Simulation summary

GeSb2SeTe3 (space group R3m), biaxial ε_∥ = -1%, (0001) plane by rVV10 => elastic strain energy 1.398 meV per atom, mean in-plane stress (negative in compression) -0.712 GPa
W2Mo2S3Se5 (space group P3m1), biaxial ε_∥ = +1.6%, (0001) plane by PET-OMAD-S+D3(BJ) (machine-learned potential) => elastic strain energy 7.517 meV per atom, mean in-plane stress (negative in compression) 4.121 GPa
orthorhombic ZnSiN2 (space group Pna21), biaxial ε_∥ = +2.4%, (010) plane by PBEsol => elastic strain energy 14.82 meV per atom, mean in-plane stress (negative in compression) 9.578 GPa
lithium bismuth iodide LiBiI4 (space group Imma), biaxially strained by +1% in the (001) plane, cell otherwise fixed by PBE => elastic strain energy 0.464 meV per atom, mean in-plane stress (negative in compression) 0.216 GPa
intermetallic Fe6Co6PtNi (space group P4mm), +3% uniaxial deformation along [100], cell otherwise fixed by MACE-MPA-0 (machine-learned potential) => elastic strain energy 8.197 meV per atom, tension-positive uniaxial stress 7.088 GPa
alpha-GeTe (space group R3m), -1.5% biaxial strain in the (0001) plane by PBEsol => elastic strain energy 3.982 meV per atom, mean in-plane stress (negative in compression) -1.588 GPa
Ga2AlP3 (space group Cc), +0.75% uniaxial strain along [001] by PBEsol => elastic strain energy 0.446 meV per atom, tension-positive uniaxial stress 0.994 GPa
rutile SnO2 (space group P42/mnm), +2.4% shear strain between [001] and [100] by rigid-ion Morse (force field) => elastic strain energy 2.709 meV per atom, shear stress 3.000 GPa